First-principles data

We ran optPBE-vdW on Sr4Ca4SiGe3 (I4mm) and found that its bulk elastic modulus is 32 GPa.
We ran r2SCAN on Nb2Ir6Al3Si (I4mm) and found that its formation energy from the elements is -0.90 eV per atom.
We ran PBEsol on the neutral $\mathrm{In_{Te}}$ defect in In$_7$Te (Fm-3m, no. 225) (32-atom cell, Te-rich growth conditions) and found that its E$_{form}$ is 0.24 eV.
When PtAu$_2$ (P-3m1, no. 164) is calculated with GAM (remark: doubtful: it includes the strain energy of another functional's geometry), the formation energy from the elements is 0.04 eV per atom.
Experiment gives Li2WO4 (R-3) an optical gap of 3.5 eV (indirect-transition Tauc fit, Kubelka-Munk Tauc plot). We ran HSE06 on Li$_2$WO$_4$-IV and found that its calculated E$_g$ is 5.27 eV.
We ran PBEsol on the neutral $\mathrm{Se_{Sn}}$ defect in LaSnSe (I4/mmm, no. 139) (30-atom cell, μ$_i$ = μ$_i$(pure element)) (remark: doubtful) and found that its E$_{form}$ is -1.25 eV.
When Mg$_2$AlGa$_3$S$_4$Se$_4$ (P1, no. 1) is calculated with PBEsol, the bulk elastic modulus is 38 GPa.
We ran vdW-DF3-opt2 on the neutral $\mathrm{V_{Se}}$ defect (next to 6 Ca) in Ca$_4$LaSe$_5$ (I4/mmm, no. 139) (30-site supercell) and found that its density of states within about 0.4 eV of the Fermi energy is 0.250 states/eV per atom.
When a Ba$_2$PtGa(11-20) slab (R3m, no. 160) (9.0 Å thick film) is calculated with PET-OMAD-S (machine-learned potential), the specific surface energy is 0.44 J/m^2.
When a Ti$_2$Sn(001) slab (I4/mmm, no. 139) (4.5 Å thick film) is calculated with vdW-DF2, the density of states within about 0.2 eV of the Fermi energy is 1.857 states/eV per atom.
We ran HSE06 on Nb substituting for Hf in Ba2LaHfO6 (C2/m) (1 in 4) and found that its energy of substitution is -1.56 eV.
We ran PBEsol on Zn$_2$Pt$_{19}$Ag$_{15}$ (Cm, no. 8) (middle impurity pair) and found that its density of states within about 0.4 eV of the Fermi energy is 0.709 states/eV per atom.